We ran PBEsol ΔSCF on r2SCAN+rVV10 geometries on a surface Ag atom (bonded to 9 Ag, and to Cl of the adsorbate; level with the adsorbate-free surface's top heavy atom; one of 3 alike) beside the adsorbed product of the step TiCl4 → TiCl3* + Cl* on adsorbate-free Ag(111) (areal coverage of 0.87 per square nanometer) (remark: its lab check passed, but had no case like this; the product may have lower forms) and found that its core-level Ag 3d5/2 binding energy (from the Fermi level, calibrated to one measured line) is 368.10 eV and its core-level Ag 3d5/2 binding-energy shift (relative to the substrate's own line) is -0.22 eV.